{"formula": "LiMnSb", "sg": "F-43m", "xc": "r2SCAN+rVV10", "density-of-states mass of the electrons [mₑ]": 0.80, "electron mass in the lightest direction [mₑ]": 0.79, "electron mass in the heaviest direction [mₑ]": 0.79, "electrons' distance to the next band at their edge [eV]": 0.43, "density-of-states mass of the holes [mₑ]": 1.43, "hole mass in the lightest direction [mₑ]": 1.27}
{"formula": "Bi2PoS4Ti2", "sg": "P-6m2", "xc": "r2SCAN+D4, from the optical spectrum", "plasma energy of the free electrons [eV]": 5.82}